Simulation summary

RPBE run on Al4CoRhRu2 in P4/mmm (remark: doubtful: it includes the strain energy of another functional's geometry) finished: formation energy = -0.75 eV/atom
r2SCAN run on AlCo2Mo in Fm-3m, -1.5% uniaxial strain parallel to [001] finished: net spin moment = 0.74 μB/atom
PBEsol run on tetragonal hafnia, -1% uniaxial strain parallel to [001] finished: calculated direct band gap = 4.652 eV; vs measured: unstrained HfO2 (phase not stated): smallest direct gap 5.9 eV
PBE run on KNaNb2O6 (KNN) in R3m, +2.4% shear, axes [0001] and [1-100] (remark: doubtful) finished: reciprocal of the direction-averaged inverse hole effective mass = 1.630 m0
LDA run on SiSn in Fm-3m finished: formation energy = 0.35 eV/atom
PBE run on Y3C2I in P-3m1 finished: calculated direct band gap = 0.340 eV
PBEsol run on Pb2MnS3 in C2/m, +1.6% biaxial strain in the (100) plane finished: atomic volume = 22.5 Å3/atom
HSE06 run on GeSSe, 2D slab (remark: doubtful) finished: electron affinity (EA) = 5.79 eV
SevenNet-l3i5 (machine-learned potential) run on SnSiGe2 in P-4m2 finished: formation energy = 0.03 eV/atom
PBEsol run on Au6SnGe in Pmm2, -2.4% biaxial strain in the (001) plane, other dimensions held (remark: doubtful) finished: energy difference ΔE with respect to the unstrained lattice = 18.72 meV per atom
PBEsol run on Al4HfNa in Pm finished: density of states within about 0.2 eV of the Fermi energy = 0.503 states/eV per atom
AM05 run on Ga3AlP2Sb2 in Pmm2 (remark: doubtful: it includes the strain energy of another functional's geometry) finished: formation energy = -0.22 eV/atom
PBE run on Zr4CN3 in Cmmm, +2% [001] uniaxial strain, lateral dimensions fixed finished: nearest-neighbor distance averaged over all atoms = 2.308 Å, shortest Zr–neighbor distance in the first coordination shell = 2.297 Å, longest Zr bond length in the first coordination shell = 2.350 Å
PET-OMat-S (machine-learned potential) run on FeMnV2 in P4/mmm finished: formation energy = -0.22 eV/atom
PBE run on Pb2SSe, sheet finished: nearest-neighbor distance averaged over all atoms = 2.755 Å, vertical distance between the top and bottom atoms = 2.805 Å, unit-cell edge length a = 4.321 Å, mean Pb-site bond distance (CN = 3) = 2.895 Å
r2SCAN run on AlBP2 in P3m1 finished: frequency of the lowest Γ-point optical mode (negative values denote imaginary frequencies) = 138.7 cm^-1